| crystal | space group | system | functional | remark | result |
|---|---|---|---|---|---|
| Lu2Au2In | P4/mbm | (101)-oriented single crystal, current in the (101) plane at 90° to [010], completely diffuse boundary scattering at the surfaces | RPBE + a Boltzmann size-effect model | not checked against measurements; its bulk resistivity comes from a calculation that missed its lab check; the phonons aren't converged; the lattice has imaginary phonons at 295 K in one or more functionals | square-wire resistivity at 295 K (5 nm wide) 96.8 μΩ cm; square-wire resistivity at 295 K (10 nm wide) 71.5 μΩ cm; square-wire resistivity at 295 K (20 nm wide) 59.6 μΩ cm |
| Ni2AuSn4 | R-3m | (0001) top surface, current in that plane and perpendicular to [11-20], single crystal with fully diffuse surfaces | r2SCAN + a Boltzmann size-effect model | not checked against measurements; its bulk resistivity comes from a calculation that missed its lab check | square-wire resistivity at 295 K (5 nm wide) 25.9 μΩ cm; square-wire resistivity at 295 K (10 nm wide) 17.1 μΩ cm; square-wire resistivity at 295 K (20 nm wide) 12.5 μΩ cm |
| TaIr | Pmma | (101)-oriented single crystal, current in the (101) plane at 90° to [010], completely diffuse boundary scattering at the surfaces | PBEsol + a Boltzmann size-effect model | not checked against measurements; its bulk resistivity comes from a calculation that missed its lab check; the lattice has imaginary phonons at 295 K in one or more functionals | square-wire resistivity at 295 K (5 nm wide) 64.0 μΩ cm; square-wire resistivity at 295 K (10 nm wide) 53.3 μΩ cm; square-wire resistivity at 295 K (20 nm wide) 48.0 μΩ cm |
| TiRuP | P-62m | (11-20)-oriented single crystal, current in the (11-20) plane at 90° to [0001], completely diffuse boundary scattering at the surfaces | RPBE + a Boltzmann size-effect model | not checked against measurements; its bulk resistivity comes from a calculation that missed its lab check; the phonons aren't converged; the lattice has imaginary phonons at 295 K in one or more functionals; the mean free path is too short for Boltzmann transport to be reliable | square-wire resistivity at 295 K (5 nm wide) 863 μΩ cm; square-wire resistivity at 295 K (10 nm wide) 831 μΩ cm; square-wire resistivity at 295 K (20 nm wide) 815 μΩ cm |
| YCoSi2 | Cmcm | (110) top surface, current in that plane and perpendicular to [001], single crystal with fully diffuse surfaces | r2SCAN + a Boltzmann size-effect model | not checked against measurements; its bulk resistivity comes from a calculation that missed its lab check | square-wire resistivity at 295 K (5 nm wide) 152 μΩ cm; square-wire resistivity at 295 K (10 nm wide) 110 μΩ cm; square-wire resistivity at 295 K (20 nm wide) 89.3 μΩ cm |
| LuCu2 | Imma | (110)-oriented single crystal, current in the (110) plane at 90° to [1-11], completely diffuse boundary scattering at the surfaces | r2SCAN + a Boltzmann size-effect model | not checked against measurements; its bulk resistivity comes from a calculation that missed its lab check | square-wire resistivity at 295 K (5 nm wide) 53.7 μΩ cm; square-wire resistivity at 295 K (10 nm wide) 38.0 μΩ cm; square-wire resistivity at 295 K (20 nm wide) 30.2 μΩ cm |
| Lu2Ni2In | Cmmm | orientation-averaged, single crystal, fully diffuse surfaces, a < b | r2SCAN + SOC + a Boltzmann size-effect model | not checked against measurements; its bulk resistivity comes from a calculation that missed its lab check | square-wire resistivity at 295 K (5 nm wide) 57.5 μΩ cm; square-wire resistivity at 295 K (10 nm wide) 38.3 μΩ cm; square-wire resistivity at 295 K (20 nm wide) 28.7 μΩ cm; square-wire resistivity at 295 K (50 nm wide) 23.3 μΩ cm |
| CaAg2 | Imma | (101) top surface, current in that plane and perpendicular to [11-1], single crystal with fully diffuse surfaces | r2SCAN + a Boltzmann size-effect model | not checked against measurements; its bulk resistivity comes from a calculation that missed its lab check | square-wire resistivity at 295 K (5 nm wide) 46.8 μΩ cm; square-wire resistivity at 295 K (10 nm wide) 27.8 μΩ cm; square-wire resistivity at 295 K (20 nm wide) 18.1 μΩ cm |
| HfAu3 | Pmmn | (111) top surface, current in that plane and perpendicular to [10-1], single crystal with fully diffuse surfaces, with the a axis shorter than b | r2SCAN + a Boltzmann size-effect model | not checked against measurements; its bulk resistivity comes from a calculation that missed its lab check | square-wire resistivity at 295 K (5 nm wide) 40.4 μΩ cm; square-wire resistivity at 295 K (10 nm wide) 28.7 μΩ cm; square-wire resistivity at 295 K (20 nm wide) 22.9 μΩ cm |